| compound | space group | case | method | remark | result |
|---|---|---|---|---|---|
| rock-salt YP | Fm-3m | holes | r2SCAN with spin–orbit coupling | The undoped crystal's own electrons and holes change the coefficient by 10 μV/K or more up to 10²⁰ per cm³ at 300 K, up to 10²⁰ at 600 K and up to 10²¹ at 900 K, and the second set's often at heavier doping and lower temperature too. Those values, of which some even have their sign reversed, hang on the overlap, and on giving electrons and holes the same relaxation time. r2SCAN can close a real gap. HSE06 gives these bands no gap | thermopower S with 1e+18 carriers/cm³ at 600 K -12 μV/K; thermopower S with 1e+19 carriers/cm³ at 600 K -11 μV/K; thermopower S with 1e+20 carriers/cm³ at 600 K -7 μV/K; thermopower S with 1e+21 carriers/cm³ at 600 K 32 μV/K |
| Al₄CON₂ | I4̄2m, #121 | holes | r2SCAN with spin–orbit coupling | - | thermopower S with 1e+18 carriers/cm³ at 600 K 689 μV/K; thermopower S with 1e+19 carriers/cm³ at 600 K 491 μV/K; thermopower S with 1e+20 carriers/cm³ at 600 K 296 μV/K; thermopower S with 1e+21 carriers/cm³ at 600 K 122 μV/K |
| BaPtSi | P2₁3, #198 | conduction electrons | HSE06 with spin–orbit coupling | - | thermopower S with 1e+18 carriers/cm³ at 600 K 13 μV/K; thermopower S with 1e+19 carriers/cm³ at 600 K 13 μV/K; thermopower S with 1e+20 carriers/cm³ at 600 K 12 μV/K; thermopower S with 1e+21 carriers/cm³ at 600 K 4 μV/K |
| Zn₂SiO₄ phase II | - | holes | r2SCAN with spin–orbit coupling | The holes are so heavy that they may hop rather than move in bands, which the calculation assumes | thermopower S with 1e+18 carriers/cm³ at 600 K 856 μV/K; thermopower S with 1e+19 carriers/cm³ at 600 K 658 μV/K; thermopower S with 1e+20 carriers/cm³ at 600 K 460 μV/K; thermopower S with 1e+21 carriers/cm³ at 600 K 261 μV/K |
| Sr₂(O₂)F₂ | C2/m, #12 | conduction electrons | r2SCAN with spin–orbit coupling | - | thermopower S with 1e+18 carriers/cm³ at 600 K -726 μV/K; thermopower S with 1e+19 carriers/cm³ at 600 K -528 μV/K; thermopower S with 1e+20 carriers/cm³ at 600 K -332 μV/K; thermopower S with 1e+21 carriers/cm³ at 600 K -150 μV/K |
| Li₂Pt(OH)₆ | P3̄, #147 | holes | HSE06 with spin–orbit coupling | The holes are so heavy that they may hop rather than move in bands, which the calculation assumes | thermopower S with 1e+18 carriers/cm³ at 600 K 838 μV/K; thermopower S with 1e+19 carriers/cm³ at 600 K 640 μV/K; thermopower S with 1e+20 carriers/cm³ at 600 K 441 μV/K; thermopower S with 1e+21 carriers/cm³ at 600 K 240 μV/K |
| C₁₂H₁₈BaN₈O₁₀ | C2, #5 | conduction electrons | HSE06 with spin–orbit coupling | The electrons are so heavy that they may hop rather than move in bands, which the calculation assumes | thermopower S with 1e+18 carriers/cm³ at 600 K -760 μV/K; thermopower S with 1e+19 carriers/cm³ at 600 K -561 μV/K; thermopower S with 1e+20 carriers/cm³ at 600 K -362 μV/K; thermopower S with 1e+21 carriers/cm³ at 600 K -161 μV/K |
| La₂YScS₆ | P2₁/c, #14 | holes | HSE06 with spin–orbit coupling | - | thermopower S with 1e+18 carriers/cm³ at 600 K 561 μV/K; thermopower S with 1e+19 carriers/cm³ at 600 K 364 μV/K; thermopower S with 1e+20 carriers/cm³ at 600 K 186 μV/K; thermopower S with 1e+21 carriers/cm³ at 600 K 79 μV/K |
| Ba₂(C₃O₃N₃)(OCN) | P1̄, #2 | conduction electrons | r2SCAN with spin–orbit coupling | - | thermopower S with 1e+18 carriers/cm³ at 600 K -684 μV/K; thermopower S with 1e+19 carriers/cm³ at 600 K -486 μV/K; thermopower S with 1e+20 carriers/cm³ at 600 K -288 μV/K; thermopower S with 1e+21 carriers/cm³ at 600 K -93 μV/K |
| NaGaCr2O8 | C2/m | holes | HSE06 with spin–orbit coupling | - | thermopower S with 1e+18 carriers/cm³ at 600 K 755 μV/K; thermopower S with 1e+19 carriers/cm³ at 600 K 556 μV/K; thermopower S with 1e+20 carriers/cm³ at 600 K 358 μV/K; thermopower S with 1e+21 carriers/cm³ at 600 K 164 μV/K |
| YZn₃N₃ | P6₃/mmc, #194 | holes | HSE06 with spin–orbit coupling | - | thermopower S with 1e+18 carriers/cm³ at 600 K 641 μV/K; thermopower S with 1e+19 carriers/cm³ at 600 K 443 μV/K; thermopower S with 1e+20 carriers/cm³ at 600 K 249 μV/K; thermopower S with 1e+21 carriers/cm³ at 600 K 75 μV/K |
| ordered Sr₀.₅Ca₁.₅Ge | Pmc2₁, #26 | conduction electrons | HSE06 with spin–orbit coupling | - | thermopower S with 1e+18 carriers/cm³ at 600 K -462 μV/K; thermopower S with 1e+19 carriers/cm³ at 600 K -271 μV/K; thermopower S with 1e+20 carriers/cm³ at 600 K -134 μV/K; thermopower S with 1e+21 carriers/cm³ at 600 K -77 μV/K |
| In2Te2S | I41md | holes | HSE06 with spin–orbit coupling | - | thermopower S with 1e+18 carriers/cm³ at 600 K 620 μV/K; thermopower S with 1e+19 carriers/cm³ at 600 K 425 μV/K; thermopower S with 1e+20 carriers/cm³ at 600 K 248 μV/K; thermopower S with 1e+21 carriers/cm³ at 600 K 99 μV/K |
| RbH₂PO₄·H₂O | P2₁/c, #14 | holes | HSE06 with spin–orbit coupling | The holes are so heavy that they may hop rather than move in bands, which the calculation assumes | thermopower S with 1e+18 carriers/cm³ at 600 K 850 μV/K; thermopower S with 1e+19 carriers/cm³ at 600 K 651 μV/K; thermopower S with 1e+20 carriers/cm³ at 600 K 453 μV/K; thermopower S with 1e+21 carriers/cm³ at 600 K 254 μV/K |
| ordered Ga₀.₅Al₀.₅Sb₀.₅As₀.₅ | R3m, #160 | conduction electrons | HSE06 with spin–orbit coupling | - | thermopower S with 1e+18 carriers/cm³ at 600 K -83 μV/K; thermopower S with 1e+19 carriers/cm³ at 600 K -92 μV/K |
| CuHg₂GaSe₄ | I4̄2m, #121 | conduction electrons | r2SCAN with spin–orbit coupling | The undoped crystal's own electrons and holes change the coefficient by 10 μV/K or more up to 10¹⁸ per cm³ at 300 K, up to 10¹⁹ at 600 K and up to 10¹⁹ at 900 K, and the second set's often at heavier doping and lower temperature too. Those values hang on the gap, and on giving electrons and holes the same relaxation time. r2SCAN can close a real gap | thermopower S with 1e+18 carriers/cm³ at 600 K -68 μV/K; thermopower S with 1e+19 carriers/cm³ at 600 K -80 μV/K |
| LuScO₃ | Pnma, #62 | holes | r2SCAN with spin–orbit coupling | - | thermopower S with 1e+18 carriers/cm³ at 600 K 820 μV/K; thermopower S with 1e+19 carriers/cm³ at 600 K 622 μV/K; thermopower S with 1e+20 carriers/cm³ at 600 K 423 μV/K; thermopower S with 1e+21 carriers/cm³ at 600 K 227 μV/K |
| Sr₄Bi₂O | I4mm, #107 | holes | HSE06 with spin–orbit coupling | - | thermopower S with 1e+18 carriers/cm³ at 600 K 485 μV/K; thermopower S with 1e+19 carriers/cm³ at 600 K 295 μV/K; thermopower S with 1e+20 carriers/cm³ at 600 K 134 μV/K |
| Ca₃VN₃ | Cmcm, #63 | conduction electrons | HSE06 with spin–orbit coupling | - | thermopower S with 1e+18 carriers/cm³ at 600 K -745 μV/K; thermopower S with 1e+19 carriers/cm³ at 600 K -546 μV/K; thermopower S with 1e+20 carriers/cm³ at 600 K -350 μV/K; thermopower S with 1e+21 carriers/cm³ at 600 K -163 μV/K |
| KBe₂B₃O₇ | C2/c, #15 | holes | r2SCAN with spin–orbit coupling | - | thermopower S with 1e+18 carriers/cm³ at 600 K 797 μV/K; thermopower S with 1e+19 carriers/cm³ at 600 K 599 μV/K; thermopower S with 1e+20 carriers/cm³ at 600 K 401 μV/K; thermopower S with 1e+21 carriers/cm³ at 600 K 206 μV/K |
| CuGaSe₂ | P3m1, #156 | conduction electrons | r2SCAN with spin–orbit coupling | The undoped crystal's own electrons and holes change the coefficient by 10 μV/K or more up to 10²⁰ per cm³ at 300 K, up to 10²⁰ at 600 K and up to 10²¹ at 900 K, and the second set's often at heavier doping and lower temperature too. Those values hang on the overlap, and on giving electrons and holes the same relaxation time. r2SCAN can close a real gap. HSE06 gives these bands no gap | thermopower S with 1e+18 carriers/cm³ at 600 K -22 μV/K; thermopower S with 1e+19 carriers/cm³ at 600 K -23 μV/K; thermopower S with 1e+20 carriers/cm³ at 600 K -32 μV/K; thermopower S with 1e+21 carriers/cm³ at 600 K -66 μV/K |
| LaTeCl | P4/nmm, #129 | conduction electrons | HSE06 with spin–orbit coupling | - | thermopower S with 1e+18 carriers/cm³ at 600 K -466 μV/K; thermopower S with 1e+19 carriers/cm³ at 600 K -272 μV/K; thermopower S with 1e+20 carriers/cm³ at 600 K -104 μV/K |
| MgP2 | P43212 | holes | r2SCAN with spin–orbit coupling | - | thermopower S with 1e+18 carriers/cm³ at 600 K 741 μV/K; thermopower S with 1e+19 carriers/cm³ at 600 K 543 μV/K; thermopower S with 1e+20 carriers/cm³ at 600 K 346 μV/K; thermopower S with 1e+21 carriers/cm³ at 600 K 155 μV/K |
| TaS4 | C2/c | electrons | r2SCAN with spin–orbit coupling | The undoped crystal's own electrons and holes change the coefficient by 10 μV/K or more up to 10¹⁸ per cm³ at 600 K and up to 10¹⁹ at 900 K, and the second set's often at heavier doping and lower temperature too. Those values hang on the gap, and on giving electrons and holes the same relaxation time. r2SCAN usually makes a gap too narrow. HSE06 gives these bands a gap of 1.29 eV | thermopower S with 1e+18 carriers/cm³ at 600 K -527 μV/K; thermopower S with 1e+19 carriers/cm³ at 600 K -429 μV/K; thermopower S with 1e+20 carriers/cm³ at 600 K -241 μV/K; thermopower S with 1e+21 carriers/cm³ at 600 K -91 μV/K |